Relaxed structures from a DFT study of B on Si's site near the interface of Si4O5N2 on Si(001)

They can include metastable forms and reference structures, such as a clean host or a free molecule. Learned potentials proposed many of the starting structures, and made any amorphous part.

A periodic cell (BH12N44O108Si307, charge -1), relaxed in HSE06:
472
Lattice="11.5491 11.5491 0 -11.5491 11.5491 0 -0.5436 -0.5228 28.8671" pbc="T T T"
O -0.639 7.25 0.154
O -0.637 18.827 0.16
O -11.158 11.321 0.32
O -8.247 11.307 0.349
O 3.298 11.324 0.349
O 0.389 11.358 0.335
Si -2.126 3.844 0.427
Si 2.106 3.611 0.548
Si -1.252 11.409 0.532
Si 10.302 11.41 0.522
O 5.149 6.031 0.616
Si -6.607 11.247 0.632
Si 4.94 11.248 0.627
Si -2.256 15.369 0.568
O 5.144 17.581 0.617
Si -6.979 7.541 0.68
Si 4.57 7.538 0.681
Si 2.21 15.118 0.666
Si -6.415 14.837 0.815
Si 5.208 14.85 0.821
Si -2.069 7.428 0.986
Si 2.264 7.594 1.022
Si -2.078 18.993 0.998
Si 2.272 19.14 1.046
Si -9.709 11.36 1.134
Si 1.843 11.355 1.143
Si -1.986 13.332 1.833
Si 9.59 13.363 1.779
O -5.999 8.073 1.865
O 5.535 8.069 1.882
Si 1.782 5.529 2.013
Si -1.988 9.557 1.966
Si 9.556 9.57 1.975
Si -6.098 16.774 2.047
Si 1.803 17.076 2.046
Si -6.079 13.014 2.129
Si 5.494 13.014 2.125
Si 5.474 16.789 2.054
Si 1.819 1.871 2.178
Si -2.154 5.475 2.172
Si 1.847 13.385 2.243
Si -2.17 17.057 2.22
Si -6.012 9.666 2.3
Si 5.529 9.665 2.301
Si 1.819 9.424 2.393
Si 1.817 20.982 2.399
Si 7.605 13.275 3.236
Si -3.977 13.27 3.262
Si -0.19 1.86 3.395
Si -4.129 5.588 3.395
Si -0.155 5.561 3.412
Si -3.925 9.645 3.391
Si 7.618 9.646 3.394
Si -0.189 13.41 3.421
Si -4.162 17.142 3.414
Si -0.149 17.104 3.432
Si 3.629 5.562 3.504
Si -0.209 9.451 3.524
Si 3.655 17.112 3.522
Si -0.211 21.001 3.529
Si -7.881 13.285 3.602
Si 3.711 13.277 3.631
Si -7.859 9.571 3.751
Si 3.687 9.571 3.753
Si -4.04 7.595 4.693
Si 7.497 7.602 4.703
Si -4.054 15.194 4.738
Si 7.503 15.192 4.725
Si -0.17 3.704 4.846
Si -0.195 7.489 4.811
Si -0.185 11.447 4.787
Si -3.969 11.482 4.814
Si 7.589 11.492 4.804
Si 11.363 11.456 4.779
Si -0.193 19.043 4.819
Si 3.695 7.511 4.875
Si -7.857 15.235 4.907
Si 3.704 15.234 4.922
Si -0.171 15.252 4.867
Si 3.701 19.066 4.883
Si -7.918 11.466 5.041
Si 3.644 11.456 5.057
Si -2.14 7.531 6.135
Si -2.144 19.078 6.136
Si -2.13 3.698 6.154
Si 1.742 3.683 6.23
Si 1.733 7.532 6.186
Si -5.899 7.552 6.179
Si 5.639 7.554 6.182
Si -5.899 11.432 6.211
Si -2.075 11.445 6.19
Si 5.666 11.431 6.215
Si 9.477 11.446 6.186
Si -5.912 15.22 6.21
Si -2.137 15.247 6.165
Si 1.749 15.232 6.24
Si 5.653 15.221 6.213
Si 1.736 19.082 6.191
Si -9.885 11.438 6.251
Si 1.668 11.438 6.256
Si -2.128 5.626 7.536
Si -5.931 9.484 7.54
Si -2.105 9.479 7.505
Si 1.71 9.475 7.532
Si 5.621 9.484 7.545
Si 9.444 9.481 7.504
Si -5.903 17.174 7.549
Si -2.131 17.177 7.541
Si 1.71 21.027 7.532
Si 1.722 1.783 7.61
Si -5.897 5.626 7.55
Si 1.745 5.627 7.575
Si -5.925 13.317 7.59
Si -2.096 13.341 7.572
Si 1.724 13.331 7.616
Si 5.63 13.317 7.592
Si 9.454 13.344 7.567
Si 1.748 17.177 7.581
Si -4.012 5.631 8.945
Si -0.194 5.633 8.921
Si 3.698 5.634 8.913
Si -7.897 9.497 8.863
Si -4.011 9.494 8.903
Si -0.191 9.489 8.898
Si 3.652 9.499 8.864
Si 7.54 9.492 8.905
Si -7.871 13.303 8.917
Si -4.015 13.31 8.941
Si 3.682 13.303 8.919
Si 7.539 13.31 8.942
Si -4.017 17.18 8.946
Si -0.194 17.183 8.924
Si 3.702 17.183 8.914
Si -0.192 21.038 8.898
Si -0.186 1.782 8.955
Si -0.186 13.331 8.959
Si -7.888 7.6 10.25
Si 3.662 7.6 10.248
Si -0.174 -0.159 10.308
Si -4.025 3.684 10.273
Si -0.173 3.699 10.29
Si -4.017 7.586 10.274
Si -0.173 7.59 10.266
Si 7.532 7.585 10.276
Si -7.888 11.382 10.28
Si -4.024 11.391 10.318
Si -0.174 11.389 10.31
Si 3.662 11.382 10.281
Si 7.527 11.391 10.318
Si -7.863 15.227 10.257
Si -4.026 15.233 10.274
Si -0.173 15.248 10.293
Si 3.687 15.227 10.259
Si -0.174 19.141 10.268
Si -2.109 3.648 11.613
Si 1.773 3.663 11.631
Si -2.086 7.612 11.621
Si 1.748 7.565 11.647
Si -5.965 7.665 11.604
Si 5.584 7.665 11.604
Si -5.95 15.235 11.624
Si -2.11 15.198 11.614
Si 1.773 15.212 11.632
Si 5.601 15.236 11.625
Si 1.747 19.115 11.649
Si -2.086 19.161 11.624
Si -9.785 11.38 11.682
Si -5.983 11.392 11.66
Si -2.092 11.397 11.68
Si 1.765 11.381 11.683
Si 5.568 11.392 11.66
Si 9.458 11.397 11.681
Si -2.063 5.619 12.833
Si -6.01 5.698 12.839
Si 5.541 5.698 12.837
Si -2.062 17.169 12.835
Si 1.759 5.593 12.956
Si -5.984 13.311 13.015
Si 5.567 13.311 13.015
Si 1.759 17.143 12.957
Si -2.102 1.765 13.052
Si 1.749 1.759 13.053
Si -9.748 9.466 13.079
Si -5.933 9.526 13.109
Si -2.1 9.497 13.073
Si 1.803 9.464 13.077
Si 5.618 9.527 13.11
Si 9.45 9.498 13.075
Si -2.102 13.314 13.052
Si 1.748 13.308 13.055
Si -4.03 5.778 14.027
Si -4.03 17.329 14.028
Si -0.209 5.446 14.242
Si -0.208 16.997 14.245
Si 3.699 5.676 14.299
Si 3.698 17.227 14.302
Si -0.18 1.714 14.435
Si -0.151 9.423 14.398
Si -4.065 13.279 14.377
Si -0.181 13.263 14.438
Si 7.484 13.277 14.378
Si -7.876 13.364 14.433
Si 3.675 13.366 14.432
Si -0.153 20.976 14.402
Si -7.837 9.461 14.524
Si 3.714 9.461 14.523
Si -3.992 9.627 14.512
Si 7.558 9.63 14.515
Si -4.219 3.866 15.275
Si -4.217 15.417 15.276
Si -0.122 7.365 15.529
Si -0.12 18.917 15.531
Si -4.013 7.543 15.577
Si -4.013 19.094 15.579
Si 3.608 3.814 15.737
Si 3.608 15.364 15.739
Si -0.266 3.622 15.825
Si -11.737 11.325 15.812
Si -0.185 11.318 15.808
Si -7.822 11.452 15.815
Si 3.732 11.453 15.813
Si -0.264 15.172 15.828
Si -7.807 7.471 15.868
Si 3.744 7.47 15.864
Si -3.932 11.539 16.055
Si 7.621 11.542 16.061
Si -2.485 3.863 16.742
Si -2.483 15.416 16.744
Si -2.062 7.076 16.774
Si -5.926 15.996 16.786
Si 5.623 15.995 16.787
Si -2.061 18.631 16.775
Si -5.758 6.796 16.941
Si 5.792 6.798 16.942
Si 1.696 6.877 16.921
Si 1.693 18.433 16.93
Si -9.807 11.733 17.03
Si 1.746 11.737 17.022
H -9.823 13.233 17.025
H 1.725 13.237 17.014
Si 1.701 4.372 17.059
Si 1.702 15.925 17.062
Si -5.979 11.515 17.309
Si 5.573 11.516 17.314
N -2.258 5.426 17.414
N -2.256 16.98 17.418
Si -1.872 11.509 17.477
Si 9.681 11.526 17.489
O -3.258 2.757 17.758
O -3.254 14.306 17.758
O 1.396 7.839 18.224
O -6.196 10.121 18.206
O 5.355 10.119 18.206
O 1.387 19.394 18.234
O -5.509 15.498 18.328
O 6.037 15.496 18.33
N -1.793 7.632 18.409
O -2.085 10.226 18.446
N -5.909 12.899 18.42
N 5.644 12.897 18.428
N -1.788 19.189 18.411
O 1.978 3.703 18.54
O -5.244 6.976 18.491
O 6.305 6.979 18.494
O 9.482 10.236 18.453
O -1.311 12.654 18.543
O 1.981 15.258 18.545
O -1.317 1.13 18.551
Si -4.651 14.144 18.593
Si 6.899 14.146 18.602
Si -1.855 6.008 18.953
Si -1.851 17.565 18.953
Si -2.167 8.936 19.418
Si -9.711 11.5 19.373
Si 1.847 11.497 19.361
Si -2.157 20.495 19.423
O -0.422 5.455 19.462
O -0.421 17.007 19.468
O -8.133 8.677 19.567
O 3.421 8.672 19.568
Si 4.428 9.947 19.554
Si -7.124 9.95 19.552
N -7.993 11.454 19.607
N 3.562 11.451 19.612
Si 1.815 8.37 19.686
Si 1.811 19.927 19.695
Si -7.015 12.878 19.788
Si 4.541 12.875 19.797
Si -4.408 7.062 19.884
N 1.045 13.036 19.945
Si -4.404 18.624 19.882
N 1.041 1.49 19.954
Si 1.917 3.043 20.026
N -3.75 8.668 20.018
N 7.805 8.678 20.015
N 1.194 9.988 20.049
Si -0.678 12.858 20.044
Si 1.92 14.589 20.026
Si -0.686 1.325 20.059
N -3.069 5.922 20.128
N -10.355 9.993 20.078
O -4.141 13.854 20.09
O 7.41 13.86 20.098
N -3.062 17.485 20.131
N -8.072 14.075 20.568
N 3.477 14.069 20.574
O 1.355 7.104 20.673
O -1.169 9.026 20.744
O 1.361 18.652 20.681
Si 0.436 5.708 20.823
O -6.138 9.714 20.807
O 5.416 9.715 20.808
O -3.993 11.243 20.828
O 7.557 11.253 20.832
Si 0.443 17.259 20.823
O -1.166 20.576 20.757
H -5.423 6.839 20.915
H 6.139 6.852 20.923
O -0.923 11.531 20.919
O 10.6 11.529 20.895
O -1.398 14.026 20.913
O -1.384 2.478 20.962
O 1.318 4.3 20.957
O 1.319 15.847 20.964
Si -4.538 9.74 21.079
Si 7.017 9.749 21.078
Si -0.089 10.179 21.185
Si -4.505 12.735 21.228
Si 7.056 12.746 21.244
Si -0.101 21.748 21.202
N -6.184 12.718 21.329
N 5.372 12.725 21.341
Si -2.544 5.643 21.742
Si -2.535 17.202 21.739
N -0.811 5.88 22.027
N -0.8 17.436 22.035
H 2.915 12.049 22.084
H -8.644 12.065 22.079
Si -7.67 13.159 22.071
Si 3.879 13.153 22.076
O -2.915 4.149 22.225
O -2.901 15.703 22.218
Si -2.278 2.669 22.334
Si -2.295 14.213 22.276
O -3.488 6.692 22.538
O -3.568 13.215 22.451
O 7.993 13.213 22.47
O -4.252 9.259 22.608
O 7.308 9.26 22.604
O -3.471 18.236 22.56
O 0.55 10.339 22.675
O -11.044 10.416 22.7
Si -4.343 7.805 23.324
Si 7.211 7.811 23.323
O -5.934 7.433 23.372
O 5.625 7.435 23.37
O -7.585 13.581 23.641
O 3.937 13.583 23.645
O -1.394 13.971 23.584
O -1.397 2.464 23.655
Si -0.605 6.152 23.727
H 1.216 16.255 23.748
Si -0.595 17.726 23.727
H 1.099 4.598 23.786
O -0.754 7.736 24.08
O -0.745 19.305 24.088
Si -10.574 10.94 24.2
Si 1.002 10.851 24.178
H -4.494 4.365 24.343
N 0.825 5.423 24.302
O -8.335 8.096 24.346
N 0.848 17.008 24.312
O -1.949 5.544 24.419
O 3.218 8.069 24.357
O -9.046 11.495 24.358
O 2.497 11.478 24.378
H -4.474 15.919 24.352
O -1.916 17.1 24.449
O 0.037 12.066 24.618
O 0.057 0.61 24.7
Si -6.857 7.515 24.699
Si 4.702 7.507 24.701
N -3.74 7.74 24.922
Si -7.962 12.579 24.912
Si 3.57 12.581 24.918
N -3.733 19.298 24.923
Si -1.063 13.187 24.957
Si -1.036 1.763 25.09
N 0.872 9.451 25.148
N 0.868 21.055 25.138
N -4.467 4.959 25.157
N -4.437 16.494 25.18
Si -3.182 6.075 25.319
Si -3.176 17.641 25.318
O -6.962 6.032 25.381
O 4.623 6.029 25.383
Si -0.647 8.706 25.383
O -6.636 11.792 25.411
O 4.898 11.806 25.42
Si -0.649 20.318 25.36
Si -9.368 8.51 25.547
O -1.761 9.873 25.5
O 9.774 9.915 25.457
Si 2.173 8.434 25.566
O -2.331 12.439 25.628
O 9.23 12.488 25.68
N -6.186 8.618 25.835
N 5.368 8.623 25.831
Si 1.278 5.464 25.983
Si -4.502 8.822 26.044
Si 7.05 8.839 26.042
N -4.282 10.544 26.044
N 7.267 10.56 26.037
O -0.528 14.299 25.99
Si 1.339 17.095 25.966
O -0.554 2.874 26.1
O -8.492 13.48 26.134
O 3.036 13.508 26.131
Si -5.824 5.152 26.169
O 1.765 7.008 26.195
Si -5.814 16.684 26.179
O 1.788 18.627 26.206
O 2.499 4.456 26.329
Si -2.65 10.99 26.279
Si 8.9 11.029 26.273
O 2.469 16.018 26.397
O -0.67 7.825 26.723
O 2.934 9.297 26.692
O -8.603 9.366 26.669
Si -5.631 11.458 26.657
Si 5.912 11.461 26.657
O -0.665 19.461 26.727
N -6.46 15.22 26.801
N 5.098 15.227 26.797
N -2.696 6.137 26.936
N -2.68 17.713 26.939
N -0.019 5.137 27.031
Si -8.17 14.836 26.997
Si 3.407 14.841 27.014
N -0.009 16.793 27.003
Si -7.108 9.097 27.187
Si 4.443 9.082 27.188
O -5.094 12.841 27.308
O 6.446 12.841 27.309
B -0.388 3.62 27.358
O -5.266 6.036 27.421
Si -1.08 6.392 27.422
Si -0.405 15.153 27.351
O -5.245 17.565 27.431
Si -1.093 18.058 27.423
O -4.104 8.372 27.555
O 7.445 8.377 27.553
Si -3.918 6.786 27.938
N -6.464 10.535 27.889
N 5.073 10.533 27.881
O -2.339 11.01 27.874
O 9.204 10.965 27.868
Si -5.504 14.293 27.939
Si 6.1 14.313 27.923
Si -3.922 18.346 27.945
O 0.668 2.962 28.103
O -1.562 3.61 28.21
O 0.71 14.403 28.235
O -7.187 7.9 28.253
O 4.413 7.894 28.264
O -1.693 15.112 28.292
O -4.068 3.414 28.434
H 1.205 7.324 28.535
O -4.15 14.955 28.526
H 1.212 18.841 28.554
N -8.402 14.549 28.712
N 3.197 14.544 28.73
